DFT results

DFT (r2SCAN) gives Y2Ru2In [P4/mbm] a R at λ = 450 nm of 56 %, a R at λ = 550 nm of 57 %, a R at λ = 633 nm of 58 % and a R at λ = 650 nm of 59 %.
DFT (r2SCAN) gives CoNi₃S₄ [P4̄3m, #215] a R at λ = 450 nm of 37 %, a R at λ = 550 nm of 44 %, a R at λ = 633 nm of 51 % and a R at λ = 650 nm of 53 %.
DFT (r2SCAN) predicts that Pt2CoAl [I4/mmm] has a R at λ = 450 nm of 54 %, a R at λ = 550 nm of 56 %, a R at λ = 633 nm of 56 % and a R at λ = 650 nm of 55 %.
DFT (r2SCAN) gives IrNbNi [P6₃/mmc, #194] a R at λ = 450 nm of 57 %, a R at λ = 550 nm of 55 %, a R at λ = 633 nm of 49 % and a R at λ = 650 nm of 50 %.
DFT (r2SCAN) predicts that Au2ZnGa [C2/c] has a R at λ = 450 nm of 77 %, a R at λ = 550 nm of 78 %, a R at λ = 633 nm of 78 % and a R at λ = 650 nm of 78 %.
DFT (r2SCAN) gives Pd₈Sb [I4/mmm, #139] a R at λ = 450 nm of 59 %, a R at λ = 550 nm of 65 %, a R at λ = 633 nm of 68 % and a R at λ = 650 nm of 68 %.
DFT (r2SCAN) predicts that Cu₂PS₃ [Imm2, #44] has a R at λ = 450 nm of 33 %, a R at λ = 550 nm of 26 %, a R at λ = 633 nm of 31 % and a R at λ = 650 nm of 32 %.
DFT (r2SCAN) predicts that AgIn₃Sr₄ [P4/mmm, #123] has a R at λ = 450 nm of 56 %, a R at λ = 550 nm of 59 %, a R at λ = 633 nm of 63 % and a R at λ = 650 nm of 66 %.
DFT (r2SCAN) gives CuPd₉Sn₂ [P4/mmm, #123] a R at λ = 450 nm of 60 %, a R at λ = 550 nm of 62 %, a R at λ = 633 nm of 67 % and a R at λ = 650 nm of 67 %.
DFT (r2SCAN) predicts that LaZn2AsN [Cmcm] has a R at λ = 450 nm of 38 %, a R at λ = 550 nm of 37 %, a R at λ = 633 nm of 43 % and a R at λ = 650 nm of 44 %.
DFT (r2SCAN) predicts that LaPd2Si2 [I4/mmm] has a R at λ = 450 nm of 39 %, a R at λ = 550 nm of 44 %, a R at λ = 633 nm of 51 % and a R at λ = 650 nm of 54 %.
DFT (r2SCAN) predicts that PSn₃Zr₅ [P6₃/mcm, #193] has a R at λ = 450 nm of 46 %, a R at λ = 550 nm of 50 %, a R at λ = 633 nm of 52 % and a R at λ = 650 nm of 52 %.
DFT (r2SCAN) predicts that Ag₄FSe₂ [Cmcm, #63] has a R at λ = 450 nm of 26 %, a R at λ = 550 nm of 21 %, a R at λ = 633 nm of 22 % and a R at λ = 650 nm of 26 %.
DFT (r2SCAN) gives Hf₂IrPd [C2/m, #12] a R at λ = 450 nm of 47 %, a R at λ = 550 nm of 51 %, a R at λ = 633 nm of 51 % and a R at λ = 650 nm of 51 %.
DFT (r2SCAN) predicts that Ca₂GePt [Amm2, #38] has a R at λ = 450 nm of 37 %, a R at λ = 550 nm of 51 %, a R at λ = 633 nm of 49 % and a R at λ = 650 nm of 47 %.
DFT (r2SCAN) predicts that Fe₆Ge₄Li [R3̄m, #166] has a R at λ = 450 nm of 51 %, a R at λ = 550 nm of 51 %, a R at λ = 633 nm of 53 % and a R at λ = 650 nm of 54 %.
DFT (r2SCAN) predicts that Ge₄Ni₃PtSr₂ [P4̄m2, #115] has a R at λ = 450 nm of 42 %, a R at λ = 550 nm of 50 %, a R at λ = 633 nm of 60 % and a R at λ = 650 nm of 61 %.
DFT (r2SCAN) predicts that CaCuIn3 [I4mm] has a R at λ = 450 nm of 68 %, a R at λ = 550 nm of 59 %, a R at λ = 633 nm of 62 % and a R at λ = 650 nm of 63 %.
DFT (r2SCAN) predicts that ordered TiIn₀.₂Ga₀.₈ [P4/mmm, #123] has a R at λ = 450 nm of 46 %, a R at λ = 550 nm of 48 %, a R at λ = 633 nm of 49 % and a R at λ = 650 nm of 50 %.
DFT (r2SCAN) gives AgBCaNi₃ [P6/mmm, #191] a R at λ = 450 nm of 54 %, a R at λ = 550 nm of 56 %, a R at λ = 633 nm of 54 % and a R at λ = 650 nm of 54 %.
DFT (r2SCAN) gives As₂Pd₈Te [C2/m, #12] a R at λ = 450 nm of 48 %, a R at λ = 550 nm of 47 %, a R at λ = 633 nm of 56 % and a R at λ = 650 nm of 57 %.
r²SCAN+rVV10 predicts that La₈SSi₃Te₄ [R3̄m, #166] has a R at λ = 450 nm of 32 %, a R at λ = 550 nm of 29 %, a R at λ = 633 nm of 30 % and a R at λ = 650 nm of 30 %.
DFT (r2SCAN) predicts that In₂Ir₃Ti₂ [R3̄m, #166] has a R at λ = 450 nm of 50 %, a R at λ = 550 nm of 46 %, a R at λ = 633 nm of 47 % and a R at λ = 650 nm of 47 %.
DFT (r2SCAN) gives MgPd₆Ti [P4/mmm, #123] a R at λ = 450 nm of 63 %, a R at λ = 550 nm of 66 %, a R at λ = 633 nm of 67 % and a R at λ = 650 nm of 66 %.
DFT (r2SCAN) gives LaUBe26 [F432] a R at λ = 450 nm of 47 %, a R at λ = 550 nm of 45 %, a R at λ = 633 nm of 48 % and a R at λ = 650 nm of 48 %.
r²SCAN+rVV10 gives SrPdBi2 [P4/nmm] a R at λ = 450 nm of 26 %, a R at λ = 550 nm of 58 %, a R at λ = 633 nm of 67 % and a R at λ = 650 nm of 67 %.
DFT (r2SCAN) gives Ni2RhZn [I4/mmm] a R at λ = 450 nm of 62 %, a R at λ = 550 nm of 69 %, a R at λ = 633 nm of 69 % and a R at λ = 650 nm of 69 %.
DFT (r2SCAN) gives Ti4Mn3Au [P4/mmm] a R at λ = 450 nm of 52 %, a R at λ = 550 nm of 55 %, a R at λ = 633 nm of 52 % and a R at λ = 650 nm of 53 %.
DFT (r2SCAN) predicts that Cu₃MnNaS₄ [P4̄3m, #215] has a R at λ = 450 nm of 28 %, a R at λ = 550 nm of 17 %, a R at λ = 633 nm of 15 % and a R at λ = 650 nm of 16 %.
DFT (r2SCAN) gives Cu₄NiSn [Pmmn, #59] a R at λ = 450 nm of 58 %, a R at λ = 550 nm of 63 %, a R at λ = 633 nm of 64 % and a R at λ = 650 nm of 64 %.
DFT (r2SCAN) predicts that CaAu2Sn [Fm-3m] has a R at λ = 450 nm of 71 %, a R at λ = 550 nm of 71 %, a R at λ = 633 nm of 83 % and a R at λ = 650 nm of 84 %.
r²SCAN+rVV10 gives neodymium antimonide [P4/mmm, #123] a R at λ = 450 nm of 50 %, a R at λ = 550 nm of 48 %, a R at λ = 633 nm of 48 % and a R at λ = 650 nm of 49 %.